First-principles data

Al₂GeBr₈ (C2/m)
functional: r2SCAN
r2SCAN band gap without spin-orbit coupling: 3.68 eV

YVSe4 (P-1)
functional: r2SCAN
r2SCAN band gap without spin-orbit coupling: 1.13 eV

CsAgP₂O₆ (P2₁/c)
functional: r2SCAN
r2SCAN band gap without spin-orbit coupling: 3.42 eV

Sr₂CaSe₃ (Immm)
functional: r2SCAN
r2SCAN band gap without spin-orbit coupling: 2.58 eV

Rb3Cu3P2 (R-3m)
functional: r2SCAN
r2SCAN band gap without spin-orbit coupling: 1.59 eV

C₃H₁₀Cl₂N₂ (P2₁/c)
functional: r2SCAN
r2SCAN band gap without spin-orbit coupling: 5.34 eV

ordered InBr₀.₂Cl₀.₈ (I4/m)
functional: r2SCAN
r2SCAN band gap without spin-orbit coupling: 1.40 eV

ZnGa₂Te₄ (zinc gallium telluride) (P4̄2m)
functional: r2SCAN
r2SCAN band gap without spin-orbit coupling: 1.03 eV
measured: ZnGa2Te4 (phase not stated): band gap = 1.35 eV (298 K, structure uncertain)

K₂Mg₃SiAs₄ (C222)
functional: r2SCAN
r2SCAN band gap without spin-orbit coupling: 1.29 eV

CaB₂O₄ (calcium metaborate) (P6₃)
functional: r2SCAN
r2SCAN band gap without spin-orbit coupling: 6.53 eV

C10H8ClN3O4 (P21)
functional: r2SCAN
r2SCAN band gap without spin-orbit coupling: 2.61 eV

Cs₃YSc₂Se₆ (C2/m)
functional: r2SCAN
r2SCAN band gap without spin-orbit coupling: 1.81 eV